{"compound": "H–Ge(100)(2×1) with one Ge–H bond per dimer atom", "system": "surface Ge atom (bonded to 3 Ge, and to Sn of the adsorbate; level with the adsorbate-free surface's top heavy atom) beside the adsorbed product of the step Ge-H* + Sn(NMe2)4 → Ge-Sn(NMe2)3* + HNMe2, adsorbed at an areal density of 0.78/nm²", "method": "PBEsol ΔSCF on r2SCAN+rVV10 geometries", "remark": "its lab check passed, but had no case like this; a 3p hole stands in for the 3d one; the product may have lower forms", "Ge 3d5/2 BE (vs. E_vac of the adsorbate-free surface, one-point calibration to experiment) [eV]": 33.72, "Ge 3d5/2 chemical shift referenced to the substrate's own Ge 3d5/2 line [eV]": 0.02}